DFT results

1. amorphous MoO3 with 4.1 OH per nm² (a model of molybdenum's native oxide), reaction O-H* + MoO2Cl2 → O-MoO2Cl* + HCl at a full inhibitor layer of ethanol (bound by EtOH + OH* → C2H5O* + H2O; 3.4 per nm²), less one molecule per cell,, 1.46 nm² cell: r²SCAN+rVV10 (remark: not checked against measurements; a structure isn't fully relaxed; one patch of a glass that a learned potential made) reaction energy (from the separated reactants to the separated products) -0.04 eV
2. OH-terminated disordered RuO2 layer on Ru(0001) at 3.8 OH/nm², modelling native ruthenium oxide, reaction HfCp(OMe)3 → Hf(C5H5)(OMe)2* + OMe* (HfCp(OMe)3 = (cyclopentadienyl)trimethoxohafnium), 1.57 nm² periodic slab model: RPBE//r²SCAN+rVV10 (remark: not checked against measurements; its electronic state is in doubt; one patch of a glass that a learned potential made) reaction energy (from the separated reactants to the adsorbed products, with the surface annealed) 1.74 eV
3. amorphous SiO2 with 4.1 OH/nm², reaction [C4H12NSi]* + RuCpEt(CO)2 → [C4H12NSi]Ru(C5H5)Et(CO)* + CO (RuCpEt(CO)2 = dicarbonyl(cyclopentadienyl)(ethyl)ruthenium) at a full inhibitor layer of bis(dimethylamino)dimethylsilane (bound by SiMe2(NMe2)2 + H* → SiC4H12N* + C2H7N; 2.1 per nm²), less one molecule per cell,, 1.45 nm² periodic slab model: optB88-vdW//r²SCAN+rVV10 (remark: not checked against measurements; one patch of a glass that a learned potential made; the reference layer relaxed to a lower form; the slab has a lower form) reaction energy (from the separated reactants to the adsorbed products) 0.91 eV, reaction energy (from the separated reactants to the separated products) 1.18 eV
4. bare W(110), reaction MoF6 → MoF5* + F* at a full inhibitor layer of aniline (bound by aniline → C6H6N* + ½ H2; 2.7 per nm²), less one molecule per cell,, 1.48 nm² cell: r²SCAN+rVV10 (remark: not checked against measurements) reaction energy (from the separated reactants to the adsorbed products) -4.87 eV
5. bare TiN(100) surface, reaction Mo(cht)(CO)3 → C10H7MoO3* + H* (by C-H scission, on the surface's metal atoms; Mo(cht)(CO)3 = tricarbonyl(cycloheptatriene)molybdenum) at a full inhibitor layer of 3-hexyne (bound by hexyne → C6H9* + ½ H2; 2.8 per nm²), 1.78 nm² periodic slab model: rev-vdW-DF2//r²SCAN+rVV10 (remark: not checked against measurements; a product has no bond to the surface, and might desorb) reaction energy (from the separated reactants to the adsorbed products) 0.70 eV
6. amorphous HfO2 with 6.7 OH/nm², reaction O-H* + ZrCp(NMe2)3 → O-Zr(C5H5)(NMe2)2* + HNMe2 (ZrCp(NMe2)3 = (cyclopentadienyl)tris(dimethylamido)zirconium) at a full inhibitor layer of (dimethylamino)trimethylsilane (bound by SiMe3(NMe2) + H* → SiC3H9* + C2H7N; 2.5 per nm²), 1.19 nm² periodic slab model: ωB97M-V//r²SCAN+rVV10 (remark: not checked against measurements; a surface atom is drawn up, over an unknown barrier; one patch of a glass that a learned potential made) reaction energy (from the separated reactants to the adsorbed products) 0.12 eV
7. bare Cu(111), reaction Mn(iPr-amd)2 → C16H33MnN4* + H* (by C-H scission; Mn(iPr-amd)2 = bis(N,N'-diisopropylacetamidinato)manganese), 1.48 nm² cell: optB88-vdW//r²SCAN+rVV10 (remark: not checked against measurements) reaction energy (from the separated reactants to the adsorbed products, with the surface annealed) -1.64 eV
8. bare Ru(10-10), reaction Hf(NMe2)4 → Hf(NMe2)3* + NMe2* (Hf(NMe2)4 = tetrakis(dimethylamido)hafnium), 0.92 nm² cell: RPBE//r²SCAN+rVV10 (remark: not checked against measurements; its electronic state is in doubt; r2SCAN+rVV10's magnetism here may be an artefact) reaction energy (from the separated reactants to the adsorbed products, with the surface annealed) -0.41 eV
9. clean molybdenum (110) surface, reaction [C6H13S]* + MoCl5 → Cl* + [C6H13S]MoCl4* at a full inhibitor layer of hexanethiol (bound by HexSH → C6H13S* + ½ H2; 5.9 per nm²), 1.54 nm² periodic slab model: rev-vdW-DF2//r²SCAN+rVV10 (remark: not checked against measurements) reaction energy (from the separated reactants to the adsorbed products) -0.94 eV, reaction energy (from the separated reactants to the separated products) 0.68 eV
10. NH2/NH-terminated amorphous Si3N4 (4.3 NH2/nm², 4.3 NH/nm²), reaction Ru(tmm)(CO)3 → Ru(tmm)(CO)2* + CO (Ru(tmm)(CO)3 = tricarbonyl(trimethylenemethane)ruthenium) at a full inhibitor layer of pinacolborane (bound by HBpin + H* → BC6H12O2* + H2; 1.7 per nm²), 1.16 nm² periodic slab model: HSE06-D3(BJ)//r²SCAN+rVV10 (remark: not checked against measurements; a spectator ligand has slipped on or left its metal; its edge-sharing tetrahedra may be unusually reactive; one patch of a glass that a learned potential made; the slab has a lower form) reaction energy (from the separated reactants to the adsorbed products) 1.53 eV, reaction energy (from the separated reactants to the separated products) 1.77 eV
11. bare TaN(100), cubic phase, distorted, reaction hexyne → C6H9* + H* (by C-H scission, on the surface's metal atoms; hexyne = 3-hexyne), 1.54 nm² periodic slab model: rev-vdW-DF2//r²SCAN+rVV10 (remark: not checked against measurements; a structure isn't fully relaxed; its electronic state is in doubt; the ideal slab's distortion is peculiar to this cell) reaction energy (from the separated reactants to the adsorbed products) -2.48 eV
12. amorphous Si2N2O functionalized with NH2 at 1.7/nm², OH at 3.4/nm² and NH at 3.4/nm², reaction O-H* + Ru(PhEt)(Et-chd) → O-Ru(Et-chd)(PhEt·H)* (Ru(PhEt)(Et-chd) = (1-ethyl-1,4-cyclohexadiene)(ethylbenzene)ruthenium), 1.18 nm² periodic slab model: rev-vdW-DF2//r²SCAN+rVV10 (remark: not checked against measurements; its edge-sharing tetrahedra may be unusually reactive; one patch of a glass that a learned potential made; the slab has a lower form) reaction energy (from the separated reactants to the adsorbed products, with the surface annealed) 0.21 eV
13. clean cobalt (0001) surface, reaction CoCp(CO)2 → Co(C5H5)(CO)* + CO* (CoCp(CO)2 = dicarbonyl(cyclopentadienyl)cobalt) at a full inhibitor layer of aniline (bound by aniline → C6H6N* + ½ H2; 2.0 per nm²), less one molecule per cell,, 1.47 nm² periodic slab model: optB88-vdW//r²SCAN+rVV10 (remark: not checked against measurements) reaction energy (from the separated reactants to the adsorbed products) -3.29 eV
14. clean rhodium (111) surface, reaction [C6H5N]H* + Ru(EtCp)2 → [C6H5N]Ru(EtCp)* + EtCpH (Ru(EtCp)2 = bis(ethylcyclopentadienyl)ruthenium) at a full inhibitor layer of aniline (bound by aniline → C6H6N* + ½ H2; 3.0 per nm²), less one molecule per cell,, 0.99 nm² periodic slab model: r²SCAN+rVV10 (remark: not checked against measurements; r2SCAN+rVV10's magnetism here may be an artefact) reaction energy (from the separated reactants to the adsorbed products) 1.11 eV
15. 2×1-reconstructed Si(100) with both atoms of each dimer terminated by one Cl apiece, reaction Hf(NEtMe)4 → Hf(NEtMe)3* + NEtMe* (opening one of the surface's Si-Si bonds; Hf(NEtMe)4 = tetrakis(ethylmethylamido)hafnium), 1.18 nm² periodic slab model: rev-vdW-DF2//r²SCAN+rVV10 (remark: not checked against measurements) reaction energy (from the separated reactants to the adsorbed products) 1.39 eV
16. Si0.5Ge0.5(100)-2×1 surface with one hydrogen atom bonded to each end of every dimer, reaction Si-H* + HfCp(NMe2)3 → Si-NMe2* + HfH(C5H5)(NMe2)2 (HfCp(NMe2)3 = (cyclopentadienyl)tris(dimethylamido)hafnium), 1.22 nm² periodic slab model: optB88-vdW//r²SCAN+rVV10 (remark: not checked against measurements; one random arrangement of the alloy) reaction energy (from the separated reactants to the adsorbed products) -0.43 eV, reaction energy (from the separated reactants to the separated products) 0.27 eV, desorption energy of the gaseous product 0.70 eV
17. Ge(100)-(2×1), with one H on each dimer atom, reaction MoF6 → MoF5* + F*, 1.28 nm² cell: HSE06-D3(BJ)//r²SCAN+rVV10 (remark: not checked against measurements) reaction energy (from the separated reactants to the adsorbed products) 0.11 eV
18. bare Ir(111), reaction Ru(tmm)(CO)3 → Ru(tmm)(CO)2* + CO* (Ru(tmm)(CO)3 = tricarbonyl(trimethylenemethane)ruthenium) at a full inhibitor layer of (dimethylamino)trimethylsilane (bound by SiMe3(NMe2) → SiC5H14N* + ½ H2; 1.9 per nm²), 1.59 nm² cell: rev-vdW-DF2//r²SCAN+rVV10 (remark: not checked against measurements; the inhibitors move aside, over an unknown barrier) reaction energy (from the separated reactants to the adsorbed products) -0.83 eV